Simulation summary

Compound & System & Theory & Remark & Gallium-71 quadrupolar coupling C_Q [MHz] \\
\hline
a-InGaZnO$_4$ & Ga atom (bonded to 4 O; to 5 O without the defect; 2.84 Å from the defect) at interstitial H (charge +1; as a hydroxyl; nearest metals Zn at 2.2 Å, Zn at 2.4 Å, In at 2.5 Å, Ga at 2.7 Å and Ga at 2.8 Å) & LAK on r2SCAN geometries & such values missed their lab check; a learned potential made the glass & 22.9 \\